Simulation summary

| Compound | Case | Theory | Remark | Result |
|---|---|---|---|---|
| mono-F-terminated Si(100)-(2×1) (one F bonded to each dimer atom) | etch step (*Si)2(*SiF)Si• + C2F6(g) → (*Si)2(*SiF)SiF + CF3(CF2)(g) (the dangling bond taking F from C2F6), 1.18 nm^2 surface supercell | HSE06-D3(BJ)//r2SCAN+rVV10 | not checked against measurements | initial-state adsorption energy E_ads (negative values indicate binding) -0.21 eV; reaction energy at infinite separation of both reactants and products -0.27 eV; reaction energy from the separated reactants to the adsorbed products, before desorption -0.45 eV; desorption energy of the product molecule 0.18 eV |
| α-cristobalite SiO₂(101) with 4.9 single Si-OH groups per nm² | reaction O-TaCl4* + SiH4 → O-TaHCl3* + SiH3Cl (ligand swap with a co-reactant; following O-H* + TaCl5 → O-TaCl4* + HCl; the grafted Ta is bonded to one O and one OH of the surface), periodic surface cell, 1.63 nm² | HSE06-D3(BJ)//r2SCAN+rVV10 | not checked against measurements | binding energy before reaction (negative if bound) -0.36 eV; E_rxn (separated products vs. separated reactants) 0.46 eV; reaction energy at the most stable site found, from separated reactants to separated products 0.40 eV; reaction energy from separated reactants to adsorbed products, before desorption 0.10 eV; desorption energy E_des (gaseous product) 0.36 eV |
| H-precovered Si₀.₅Ge₀.₅(001)-(2×1), reaction site excepted, under −2.0% epitaxial strain to match Si | reaction Si2H6(g) → SiH3* + SiH3* (dissociative adsorption) at the two atoms of one dimer (bare Ge and bare Ge), periodic surface cell, 2.36 nm² | HSE06-D3(BJ)//r2SCAN+rVV10 with a ωB97M-V cluster correction | not checked against measurements; one random arrangement of the alloy | binding energy before reaction (negative if bound) -0.58 eV; reaction energy from separated reactants to product -2.32 eV |
| amorphous Si₃N₄ surface terminated with 4.3 NH₂ and 4.3 NH per nm² | etch step (*N)2Si(OH)2 + H2O(g) → (*N)Si(OH)3 + *NH (H2O breaking the Si-N back bond; once the site has reacted with 1 H2O), central Si with r(Si–O) = 1.63, 1.66 Å and r(Si–N) = 1.75, 1.79 Å before reaction, scissile bond 1.75 Å, A_cell = 1.16 nm² | r2SCAN+rVV10 | not checked against measurements; one patch of a glass that a learned potential made; one site of one small amorphous model; the surface is metastable, as it has a lower form | binding energy of the reactant to the surface (negative if bound) -0.61 eV; relative energy of the product at the best site found (separated reactants as zero) -1.30 eV |
| 4H-SiC(0001) with one OH bonded to every surface silicon atom | etch step (*C)3Si(OH) + HF(g) → (*C)3SiF + H2O(g) (HF replacing OH), supercell cross-section 0.98 nm² | rev-vdW-DF2//r2SCAN+rVV10 | not checked against measurements; on the hexagonally stacked one of this polytype's two terraces | binding energy of the reactant to the surface (negative if bound) -0.50 eV; energy of reaction for infinitely separated reactants and products -0.12 eV; reaction energy from separated reactants to adsorbed products -0.58 eV; desorption energy E_des of the volatile product 0.46 eV |
| (2×1) phase of H-covered Ge(001) | reaction Si2H6(g) + H* → SiH3* + SiH4(g) (exchange with a surface group; the two bonds swap partners) at a surface Ge atom, periodic surface cell, 2.56 nm² | rev-vdW-DF2//r2SCAN+rVV10 | not checked against measurements | binding energy before reaction (negative if bound) -0.34 eV; E_rxn (separated products vs. separated reactants) -0.44 eV; reaction energy from separated reactants to adsorbed products, before desorption -0.61 eV; desorption energy E_des (gaseous product) 0.17 eV |
| m-ZrO₂(1̄11) surface hydroxylated with 4.5 bridge-bonded OH per nm² | reaction O-H* + Hf(NMe2)4 → O-Hf(NMe2)3* + HNMe2 (first ligand exchange), periodic surface cell, 1.33 nm² | rev-vdW-DF2//r2SCAN+rVV10 | not checked against measurements | binding energy before reaction (negative if bound) -2.35 eV; E_rxn (separated products vs. separated reactants) -2.32 eV; reaction energy at the most stable site found, from separated reactants to separated products -2.72 eV; reaction energy from separated reactants to adsorbed products, before desorption -2.79 eV; desorption energy E_des (gaseous product) 0.47 eV |